First-principles data

With r2SCAN+rVV10, we obtain for a parallel bilayer of MoSe2 sliding from AbA BcB to AbA CaC stacking (under a vertical pressure of 8 GPa, sites lettered from the bottom, anions in capitals) (remark: not checked against measurements) a shear DW energy (FK model) of 1.728 eV/nm, a tensile domain wall energy (Frenkel-Kontorova model) of 2.787 eV/nm and a width of a tensile stacking boundary according to the Frenkel-Kontorova model of 3.25 nm.
Calculations on the ligand transfer F* + BCl3 → Cl* + BFCl2, which hands Cl to a top Zr atom (originally bonded to 6 F; already with 2 Cl in place of as many F) on β-ZrF4 (100) surface (surface area of 1.54 nm² per cell) with r2SCAN+rVV10 (remark: other bonds change too) yield a ΔZPE of reaction (separated reactants → separated products) of 0.02 eV.
With r2SCAN+rVV10, we obtain for WF6 adsorbed on amorphous Si3N4 with 4.3 NH2 and 4.3 NH per nm² (1.16 nm² cell) (remark: one patch of a glass that a learned potential made; the adsorbed molecule has a nearly broken bond; the slab has a lower form) a shift in the slab cell's dipole moment caused by adsorption (positive end towards vacuum counted as positive) of -0.74 e Å, an adsorption-energy ZPE correction of 0.12 eV and a harmonic entropy change of adsorption, ΔS_ads(250 °C, 1 bar) of -212 J/(mol K).
With r2SCAN on r2SCAN+rVV10 geometries, we obtain for an O atom (in C5H14AlO; bonded to H, C and Al; donating an H bond to O) of reacted AlMe2(OiPr) (turned into C5H14AlO (with H from the slab, on O)) on TiN(111) covered by 2/3 ML O + 1/3 ML OH, both on the N sites that continue the bulk lattice (coverage = 1.08/nm2) (remark: an idealized termination; other products may be lower; the hole is probably overscreened in this small cell) a q_Bader(O) with the core hole (hole charge included) of -0.80 e and a Bader electrons gained by the adsorbate upon core-hole creation (overestimates the charge transfer) of 0.25.
With harmonic transition-state theory on r2SCAN+rVV10//rev-vdW-DF2, we obtain for the reaction of adsorbed HF with adsorbed O to form adsorbed OH and adsorbed F on ruthenium (0001) (remark: the same calculation in rev-vdW-DF2 missed its lab check on barriers) a lg(kf/s⁻¹) at 200 °C, site-normalised, unit coverages of 10.7, a lg(kf/s⁻¹) at 300 °C, site-normalised, unit coverages of 10.8, a lg(kf/s⁻¹) at 400 °C, site-normalised, unit coverages of 10.9 and a base-10 logarithm of the per-site reverse rate constant in s⁻¹ at 300 °C and unit coverages of 10.7.
With harmonic transition-state theory on RPBE//rev-vdW-DF2, we obtain for WOF3* → WOF2* + F* on the Si-terminated tetragonal WSi2(112) surface (remark: no saddle, as the path falls straight to the products) a log10 k_fwd (s⁻¹) at 200 °C of 13.0, a log10 k_fwd (s⁻¹) at 300 °C of 13.1, a log10 k_fwd (s⁻¹) at 400 °C of 13.1 and a base-10 logarithm of the per-site reverse rate constant in s⁻¹ at 300 °C and unit coverages of 9.1.
With r2SCAN+rVV10, we obtain for the band of the Si-H stretch of SiH bonded to Cl and two Si (one mode per cell) at the reacting site before the step Cl* + H* → HCl(g) (with one atom from each of two neighbouring top atoms that aren't dimerised (SiH-Cl and SiH-H); each site atom also has an outer H) on otherwise H-covered Si(001)-2×1 (2.4 nm² cell) (remark: not checked against measurements; this method's intensities are noisy on Si and Ge, and weak ones by twofold or more) a per-cell infrared absorption intensity for light polarized normal to the surface of 0.8 km/mol.
Calculations on Ca-alloyed BaTiO3 perovskite with 6 Ca on the Ba sublattice per 8 formula units (single SQS cell, stress σ = 0, SG P42mc, pseudocubic setting with a ≤ b ≤ c) with PBEsol on r2SCAN+rVV10 geometries (remark: not checked against measurements) yield a mean Ca Born charge Z* parallel to a of 2.51 e, a bb component of the Born effective charge tensor averaged over Ca sites of 2.51 e, an avg. Ca Born effective charge (BEC, cc component) of 2.57 e, a mean Ba Born charge Z* parallel to a of 2.76 e, a bb component of the Born effective charge tensor averaged over Ba sites of 2.76 e and an avg. Ba Born effective charge (BEC, cc component) of 2.79 e.